According to sX-LDA, the Mg2Cd3S3Te2 (11-20) surface [R3m, no. 160] (d_slab = 8.5 Å) has an electron affinity of 4.04 eV.

According to HSE12s, the RhAg8 (100) surface [I4/mmm, no. 139] (d_slab = 8.5 Å) (remark: doubtful) has a mean density of states in a window of roughly ±0.2 eV centred on EF of 0.236 states/eV per atom.

According to PBEsol, Y2Sc4Al3InN10 [C2/m, no. 12] has a computed bandgap energy of 0.92 eV.

According to r2SCAN, KMgSbBr4Cl2 [C2] has a computed bandgap energy of 3.39 eV.